Simulation summary

crystal; system; theory; remark; anharmonicity-corrected wavenumber (Morse model) [cm^-1]
α-cristobalite SiO2(101) with 4.9 single silanols per nm²; band of the O-H stretch of weakly hydrogen-bonded OH bonded to Hf and Si (one mode per cell) at the reacting site after the step O-HfCl3* + N2H4 → O-HfCl2(NHNH2)* + HCl (earlier: HfCl4 binds at O-H and loses Cl as HCl), 1.6 nm² cell; r2SCAN+rVV10; "such values missed their lab check in r2SCAN+rVV10; the product may have lower forms; rough for a hydrogen-bonded group"; 3425
hydroxylated α-Al2O3(0001) slab bearing 15.3 bridging OH per square nanometer of surface; "band of the O-H stretch of OH bonded to two Al (mixed with the O-H stretch of weakly hydrogen-bonded OH bonded to two Al; one mode per cell) at the reacting site after the step O-H* + SiH2Cl2 → O-SiH2Cl* + HCl, 1.4 nm² per periodic cell"; r2SCAN+rVV10; "such values missed their lab check in r2SCAN+rVV10; the product may have lower forms; rough for a hydrogen-bonded group"; 3590
β-Si3N4(0001) functionalized with NH2 at 6.0/nm² and NH at 6.0/nm²; "band of the N-H stretch of hydrogen-bonded NH bonded to two Si (the higher in wavenumber of 2 such; one mode per cell) at the reacting site after the step N-H* + SiH2I2 → N-SiH2I* + HI, 1.5 nm² per periodic cell"; r2SCAN+rVV10; "such values missed their lab check in r2SCAN+rVV10; the product may have lower forms; rough for a hydrogen-bonded group"; 3128
(-111) facet of monoclinic HfO2 hydroxylated to 2.3 terminal and 2.3 bridging OH sites per nm²; "band of the O-H stretch of hydrogen-bonded OH bonded to two Hf (the 2nd highest in wavenumber of 3 such; one mode per cell) at the reacting site after the step (O)2HfCl2* + H2O → (O)2HfCl(OH)* + HCl (earlier: HfCl4 binds at O-H and loses Cl as HCl, then the grafted group loses Cl as HCl to another O-H), 1.3 nm² per periodic cell"; r2SCAN+rVV10; "such values missed their lab check in r2SCAN+rVV10; the product may have lower forms; rough for a hydrogen-bonded group"; 2860